Calculated properties

We ran r2SCAN on HSE06 geometries on a Ca–Cl defect pair (CaGa–ClO) in β-gallium oxide (charge +2, spin 1, on the Ga site with 4 O at a mean 1.84 Å and the O site with 3 Ga at a mean 1.91 Å, about C1 symmetry, nucleus: Ga with 6 O at 1.90 to 2.20 Å, 2.0 Å from the atom with the most spin) (remark: the isotropic part lacks core polarization; in a test radical the isotropic part was over 25% off the all-electron value) and found that its isotropic hyperfine parameter a(⁶⁹Ga) is -26.2 MHz and its dipolar hyperfine coupling T(⁶⁹Ga) (A∥ = A_iso + 2T) is -0.40 MHz.
We ran PBEsol on HSE06 geometries on a Cd–Ge defect pair (CdGa–GeGa) in gallium nitride (GaN) (charge +1, spin 1/2, about C1 symmetry, nucleus: Ga with 4 N at 1.93 to 1.95 Å, 1.95 Å from the atom with the most spin, the lower in isotropic coupling's size of 2 such) (remark: the isotropic part lacks core polarization) and found that its isotropic hyperfine parameter a(⁶⁹Ga) is -44.0 MHz and its dipolar hyperfine coupling T(⁶⁹Ga) (A∥ = A_iso + 2T) is 1.93 MHz.